Calculated properties

Compound  System  Functional  Remark  ΔE_v (E_v minus that of the wurtzite film, anion-referenced) [eV]  Conduction-band edge referenced to that of the wurtzite film, with anion-site alignment [eV]
AlN:Mg,Zr (16.7 and 16.7 cat%, respectively), layered hexagonal structure with the layers fixed flat  clamped to the wurtzite phase's (0001) plane at +3% biaxial strain, one quasi-random Al32Mg8Zr8N48 cell  HSE06 on r2SCAN+rVV10 geometries  not checked against measurements  0.57  -0.51